Task: estimate the r2SCAN-D4//ωB97X-D3(BJ) result for the gas-phase electron–SiCl(NH2)2 collision process yielding the Si(NH2)2⁺ fragment ion, a neutral Cl atom and 2 free electrons (remark: not checked against measurements).
Answer: reaction threshold energy from thermochemistry at 0 K 11.01 eV

Q: What does B2GP-PLYP-D3(BJ)//ωB97X-D3(BJ) give for the gas-phase dissociative electron attachment e⁻ + IrCp(chd) → IrCp⁻ + chd (chd: 1,3-cyclohexadiene) (remark: not checked against measurements)?
A: The reaction threshold energy from thermochemistry at 0 K is 4.07 eV.

Q: What does B2GP-PLYP-D3(BJ)//ωB97X-D3(BJ) give for the electron-induced loss of a singly charged chlorine cation from gas-phase WCl5(OH2) leaving neutral WCl4(OH2) and 2 free electrons (remark: not checked against measurements)?
A: The reaction threshold energy from thermochemistry at 0 K is 15.68 eV.

Task: estimate the r2SCAN-D4//ωB97X-D3(BJ) result for the gas-phase DEA reaction TaCl4I + e⁻ → TaCl4⁻ + I (remark: not checked against measurements; includes a large, rough spin-orbit shift; a ground state's spin is unsure).
Answer: reaction threshold energy from thermochemistry at 0 K 0.57 eV

Task: estimate the r2SCAN-D4//ωB97X-D3(BJ) result for the gas-phase reaction e + InO → In⁺ + O + 2e (remark: not checked against measurements).
Answer: reaction threshold energy from thermochemistry at 0 K 9.39 eV

Task: estimate the ωB97M-V//ωB97X-D3(BJ) result for the gas-phase dissociative electron attachment e⁻ + WHCl → WH + Cl⁻ (remark: not checked against measurements).
Answer: reaction threshold energy from thermochemistry at 0 K 0.86 eV

Task: estimate the PBE0-D3(BJ)//ωB97X-D3(BJ) result for the gas-phase dissociative ionization e⁻ + Rh(acac)(C4H6) → Rh(acac) + 1,3-C4H6⁺ + 2 e⁻ (acac: acetylacetonato, ligand: butadiene) (remark: not checked against measurements; a ground state's spin is unsure).
Answer: reaction threshold energy from thermochemistry at 0 K 11.79 eV

Q: What does B2GP-PLYP-D3(BJ)//ωB97X-D3(BJ) give for the gas-phase EI fragmentation pathway FeF(CO)4 + e⁻ → [FeF(CO)3]⁺ + CO + 2e⁻ (remark: not checked against measurements)?
A: The reaction threshold energy from thermochemistry at 0 K is 9.08 eV.

Task: estimate the B2GP-PLYP-D3(BJ)//ωB97X-D3(BJ) result for the gas-phase ion-pair formation e⁻ + SiHMe(OEt) → SiH(OEt)⁺ + CH3⁻ + e⁻ (remark: not checked against measurements).
Answer: reaction threshold energy from thermochemistry at 0 K 10.44 eV

Task: estimate the PBE0-D3(BJ)//ωB97X-D3(BJ) result for the gas-phase dissociative electron attachment e⁻ + Ti(OMe)3(SMe) → Ti(OMe)2(SMe) + OCH3⁻ (remark: not checked against measurements).
Answer: reaction threshold energy from thermochemistry at 0 K 2.53 eV

Task: estimate the B2GP-PLYP-D3(BJ)//ωB97X-D3(BJ) result for the dissociation of gas-phase AgCl(CO) on electron capture into neutral Cl and a loose fragment complex of overall formula Ag(CO)⁻ (remark: not checked against measurements).
Answer: reaction threshold energy from thermochemistry at 0 K 3.05 eV

Task: estimate the ωB97M-V//ωB97X-D3(BJ) result for the reaction BBr3(py)(g) + e⁻ → BBr2(py)(g) + Br⁻(g) (py: pyridine) (remark: not checked against measurements).
Answer: reaction threshold energy from thermochemistry at 0 K -0.29 eV

Q: What does B2GP-PLYP-D3(BJ)//ωB97X-D3(BJ) give for the gas-phase dissociative ionization e⁻ + Si(NH2)(OMe)3 → Si(NH2)(OMe)2 + OCH3⁺ (rearranged) + 2 e⁻ (remark: not checked against measurements)?
A: The reaction threshold energy from thermochemistry at 0 K is 12.44 eV.

Task: estimate the PBE0-D3(BJ)//ωB97X-D3(BJ) result for the gas-phase electron-impact dissociative ionization C3H6 + e⁻ → CH3CHCH⁺ (rearranged) + H + 2e⁻ (parent molecule: propene).
Answer: reaction threshold energy from thermochemistry at 0 K 11.90 eV

Q: What does PBE0-D3(BJ)//ωB97X-D3(BJ) give for the gas-phase DEA reaction WF5(NCO) + e⁻ → WF4(NCO)⁻ + F (remark: not checked against measurements)?
A: The reaction threshold energy from thermochemistry at 0 K is 2.27 eV.

Task: estimate the PBE0-D3(BJ)//ωB97X-D3(BJ) result for the gas-phase reaction e + Ge(OH) → OH⁺ + Ge + 2e (remark: not checked against measurements; an atom's spin-orbit lowering may be too small).
Answer: reaction threshold energy from thermochemistry at 0 K 17.10 eV

Q: What does r2SCAN-D4//ωB97X-D3(BJ) give for the reaction MoO2Cl(OH)(g) + e⁻ → MoO2Cl⁻(g) + OH(g) (remark: not checked against measurements; a ground state's spin is unsure)?
A: The reaction threshold energy from thermochemistry at 0 K is 2.34 eV.

Q: What does B2GP-PLYP-D3(BJ)//ωB97X-D3(BJ) give for the gas-phase dissociative electron attachment e⁻ + AlH(OiPr) → Al(OiPr) + H⁻ (remark: not checked against measurements)?
A: The reaction threshold energy from thermochemistry at 0 K is 0.90 eV.

Q: What does PBE0-D3(BJ)//ωB97X-D3(BJ) give for the gas-phase ion-pair formation e⁻ + WOCl4(NCMe) → WCl4(NCMe)⁺ + O⁻ + e⁻ (NCMe: acetonitrile) (remark: not checked against measurements)?
A: The reaction threshold energy from thermochemistry at 0 K is 11.52 eV.

Task: estimate the r2SCAN-D4//ωB97X-D3(BJ) result for the electron-attachment-induced cleavage of vapor-phase SiFI3 into neutral SiFI2 and the atomic iodine anion (remark: not checked against measurements).
Answer: reaction threshold energy from thermochemistry at 0 K -0.13 eV

Q: What does CCSD(T)//ωB97X-D3(BJ) give for the gas-phase dissociative ionization e⁻ + SnMeI2 → SnI2 + CH3⁺ + 2 e⁻ (remark: not checked against measurements)?
A: The reaction threshold energy from thermochemistry at 0 K is 10.88 eV.

Task: estimate the PBE0-D3(BJ)//ωB97X-D3(BJ) result for the gas-phase dissociative electron attachment e⁻ + GeCl3(acac) → GeCl2(acac) + Cl⁻ (acac: acetylacetonato) (remark: not checked against measurements).
Answer: reaction threshold energy from thermochemistry at 0 K -0.15 eV

Q: What does B2GP-PLYP-D3(BJ)//ωB97X-D3(BJ) give for the gas-phase dissociative electron attachment e⁻ + TiCpH → TiH + Cp⁻ (remark: not checked against measurements)?
A: The reaction threshold energy from thermochemistry at 0 K is 2.66 eV.

Task: estimate the PBE0-D3(BJ)//ωB97X-D3(BJ) result for electron-impact ion-pair formation from gas-phase CoHF giving CoH⁺ and F⁻ (remark: not checked against measurements).
Answer: reaction threshold energy from thermochemistry at 0 K 9.67 eV

Task: estimate the B2GP-PLYP-D3(BJ)//ωB97X-D3(BJ) result for the gas-phase dissociative electron attachment e⁻ + IrO2F → IrO2⁻ + F (remark: not checked against measurements).
Answer: reaction threshold energy from thermochemistry at 0 K 0.69 eV

Q: What does ωB97M-V//ωB97X-D3(BJ) give for the gas-phase dissociative ionization e⁻ + Ni(MeCp)(OH) → Ni(OH) + MeCp⁺ + 2 e⁻ (remark: not checked against measurements; a ground state's spin is unsure)?
A: The reaction threshold energy from thermochemistry at 0 K is 11.37 eV.

Task: estimate the r2SCAN-D4//ωB97X-D3(BJ) result for the electron-induced loss of a singly charged chlorine cation from gas-phase Si2HCl5 leaving neutral SiHCl2SiCl2 and 2 free electrons (parent molecule: pentachlorodisilane) (remark: not checked against measurements).
Answer: reaction threshold energy from thermochemistry at 0 K 17.50 eV

Task: estimate the r2SCAN-D4//ωB97X-D3(BJ) result for the gas-phase dissociative ionization e⁻ + MeCN → CMe⁺ + N + 2 e⁻ (parent molecule: acetonitrile).
Answer: reaction threshold energy from thermochemistry at 0 K 17.66 eV

Q: What does PBE0-D3(BJ)//ωB97X-D3(BJ) give for the gas-phase dissociative ionization e⁻ + W(NtBu)(NMe2) → W(NMe2) + NtBu⁺ (rearranged) + 2 e⁻ (remark: not checked against measurements; a ground state's spin is unsure)?
A: The reaction threshold energy from thermochemistry at 0 K is 11.32 eV.

Task: estimate the r2SCAN-D4//ωB97X-D3(BJ) result for the gas-phase dissociative ionization e⁻ + ZrCl(NH2)3 → ZrCl(NH2)2⁺ + NH2 + 2 e⁻ (remark: not checked against measurements).
Answer: reaction threshold energy from thermochemistry at 0 K 10.47 eV

Q: What does B2GP-PLYP-D3(BJ)//ωB97X-D3(BJ) give for the gas-phase dissociative electron attachment e⁻ + AlCl(NMe2)2 → AlCl(NMe2) + NMe2⁻ (remark: not checked against measurements)?
A: The reaction threshold energy from thermochemistry at 0 K is 3.43 eV.

Q: What does ωB97M-V//ωB97X-D3(BJ) give for the gas-phase dissociative electron attachment e⁻ + Ti(vinyl)Cl3 → Ti(vinyl)Cl2 + Cl⁻ (remark: not checked against measurements; unsure, as CCSD(T) disagrees)?
A: The reaction threshold energy from thermochemistry at 0 K is 0.22 eV.